Calculated properties

Q: What does r2SCAN on HSE06 geometries give for the V_O–Mg_Hf complex in baddeleyite-type HfO2 (charge +1, spin 1/2, on the O site with 3 Hf at a mean 2.08 Å, about C1 symmetry, nucleus: Hf with 7 O at 2.08 to 2.29 Å, 3.88 Å from the atom with the most spin) (remark: this charge is never the stable one; the isotropic part lacks core polarization)?
A: The isotropic ¹⁷⁷Hf hyperfine coupling a is -3.11 MHz and the axial ¹⁷⁷Hf hyperfine coupling b (A∥ = a + 2b) is -0.09 MHz.